compound & system & theory & remark & result \\
\hline
CH$_2$CCH$_2$* on the Ni-terminated δ-Ni$_2$Si(100) surface (axes b < a < c) & - & detailed balance with unit sticking on r2SCAN+rVV10//rev-vdW-DF2 & the same calculation in rev-vdW-DF2 missed its lab check on binding energies & log10 of the thermal desorption rate constant k$_{des}$ in s⁻¹ at 200 °C -3.0; log10 of the thermal desorption rate constant k$_{des}$ in s⁻¹ at 300 °C 0.5; log10 of the thermal desorption rate constant k$_{des}$ in s⁻¹ at 400 °C 2.9 \\
CC(C)O/Mo(110) & - & rev-vdW-DF2 & this method missed its lab check; some starts fell apart, so it may be short-lived & E$_{form}$ (ref. CH$_4$(g), H$_2$O(g), H$_2$(g)) 3.51 eV \\
amorphous InGaZnO4 of low density (5.53 g/cm³) & O atom (bonded to 1 In, 1 Ga and 1 Zn; 3.86 Å from the defect) at an O vacancy (charge +2; the missing O was bonded to 1 In, 1 Ga and 1 Zn; nearest metals Zn at 2.4 Å, In at 2.5 Å, Ga at 2.7 Å, Zn at 3.0 Å and In at 3.2 Å) & LAK on r2SCAN geometries & such values missed their lab check; a learned potential made the glass & ¹⁷O quadrupolar coupling constant C_Q 4.47 MHz \\
bare Co(0001) surface & ordered monolayer of the sulfonic acid C12H26O3S (R-SO3H → RSO3* + ½ H2, R = dodecyl), 3.17 molecules per nm², 1 per cell & optB88-vdW on rev-vdW-DF2 geometries & not checked against measurements & reaction energy per molecule relative to the uncoated surface and gas-phase molecules (negative = favorable) -2.65 eV \\